the aqueous cleavage of the Ge-H bond of GeH2(GeH3)-H (a cluster model of germanium) by HF with H3O⁺, 3 further explicit waters, etchant at 1 mol/L, its parts already together, direct path with no adduct; r²SCAN-D4/SMD//B3LYP-D4 (remark: this method missed its lab check; the change with temperature is unreliable; ωB97M-V's barriers for Ge and SiGe are far above those from measured etch rates); log10 k (Eyring, per bond, k in s⁻¹, 80 °C, 1 M preassociated etchant) -6.5
h-BN in P63/mmc, Mg on B's site next to N on B's site, at the measured lattice, charge 0, spin 1/2, about C1 symmetry, nucleus: Mg with 4 N at 1.88 to 2.20 Å, part of the defect, 2.83 Å from the atom with the most spin; HSE06 hybrid DFT; magnesium-25 quadrupole coupling constant eQV_zz/h 8.62 MHz; EFG asymmetry (V_xx − V_yy)/V_zz 0.87; local spin population from Voronoi analysis 0.012 electrons; local s-channel spin population (PAW-sphere projection) 0.001 electrons; p-orbital spin population in the atom's PAW sphere 0.002 electrons; atomic d spin population ρ_d (PAW sphere) 0.001 electrons
boundary diffusion of Si in hcp Ru along the (11-24)[1-100] symmetric tilt boundary; RPBE (remark: the same calculation in r2SCAN missed its lab check); segregation energy relative to the most stable site in bulk Ru (negative = favourable) -1.12 eV
parallel bilayer of MgCl2 midway between AbC AbC and AbC BcA stacking, sites labeled bottom to top, uppercase for anions and lowercase for cations; DFT-LDA (remark: not checked against measurements); stacking energy relative to AbC AbC 8.82 meV per unit cell; vertical separation between the closest atomic planes of neighboring layers 3.082 angstrom
Nb4N3 in I4/mmm, Li diffusing by the vacancy mechanism, substitutional on the Nb site, paired with V_Nb; optB86b-vdW on r²SCAN geometries (remark: the same calculation in r2SCAN missed its lab check); Q at fixed vacancy concentration 3.40 eV
Br-doped ZnTe (F-43m, 6.25% of Te sites substituted, 1.1×10²¹ cm⁻³), without spin-orbit coupling, r2SCAN+rVV10 cell size and shape kept as before doping, periodically spaced neutral dopants; TASK on r²SCAN geometries (remark: the same calculation in HSE06 missed its lab check; the sampled k-points may miss some valleys); blue shift of the absorption edge of the undoped host at the same electron concentration in jellium 0.643 eV; m*_opt (undoped host + jellium, same electron concentration) 0.301 m_e; bare free-carrier plasmon energy of the impurity-free host with the same number of added electrons in jellium 2.26 eV
clean Ge(001)-2×1 at an in-plane strain of −3.0%, neutral Sn atom on Ge's site, periodic surface cell, 1.20 nm²; rev-vdW-DF2//r²SCAN+rVV10 (remark: r2SCAN+rVV10 missed its lab check; includes a rearrangement of the surface); layer-9-to-layer-3 segregation energy, beneath-dimer-row position, negative values favour segregation -0.22 eV; segregation energy from layer 9 to layer 4 (beneath a dimer row), negative if favorable -0.06 eV
amorphous-phase HfAl2O5, reaction Al-O + HCl → Al-Cl + H-O of one molecule with one Al-O bond, at one typical 1.8 Å bond of the attacked AlO5 unit, leaving O shared by 2 Al and 1 Hf, its other bonds at 101° and 103° to this one; PBE0-D3(BJ) on r²SCAN+rVV10 geometries (remark: a learned potential made the glass; the molecule falls apart with no barrier; the attacked bond doesn't fully break); theoretical Γ-point electronic gap of the cell in the reaction's final state 6.27 eV
amorphous In-Zn-O with In:Zn = 1:1, O atom (bonded to 3 In and 1 Zn; 3.39 Å from the defect) at interstitial H (charge -1; as a hydroxyl; nearest metals In at 2.5 Å, In at 2.7 Å, In at 2.8 Å, In at 2.8 Å and In at 3.1 Å); HSE06 on r²SCAN geometries (remark: such values missed their lab check; a learned potential made the glass; it may ionize in a larger cell; metals trap two of the electrons, and in HSE06 such forms are almost never as stable as charge +1); ¹⁷O NMR quadrupolar coupling parameter C_Q -1.86 MHz
clean Re(0001) single-crystal surface, ordered monolayer of the phosphonic acid C6H7O3P (R-PO(OH)2 → RPO3H* + ½ H2, R = phenyl), coverage 3.81 molecules nm⁻², 2 per surface cell; BEEF-vdW on rev-vdW-DF2 geometries (remark: this kind of calculation missed its lab check; such changes were mostly too negative); work function change upon coating -2.49 eV
zinc-blende gallium(III) arsenide in F-43m, Ga-on-As antisite complexed with a S dopant on an As site, charge 0, spin 1/2, about C1 symmetry, nucleus: Ga with 4 Ga at 2.37 to 2.52 Å, part of the defect and with the most spin; HSE06 hybrid DFT (remark: sensitive to the k-mesh); local spin population from Voronoi analysis 0.240 electrons; p-orbital spin population in the atom's PAW sphere 0.204 electrons; atomic d spin population ρ_d (PAW sphere) 0.012 electrons
one Br atom on free-standing monolayer 1H-MoS2 with O in place of one S of the upper face; r²SCAN+rVV10 (remark: r2SCAN+rVV10 missed the one such barrier measured; bonds of the sheet break open; new bonds form within the sheet); energy of the membrane-crossing transition state relative to the separated atom and sheet 7.89 eV; saddle-point energy for passage through the sheet, referenced to ½ Br2 9.04 eV; relative energy of the penetration transition state, pristine-sheet adatom reference 8.60 eV